DFT results

Within HSEsol, calcite-type ScBO3 is found to have a theoretical lowest direct band-gap energy E_dir of 6.329 eV.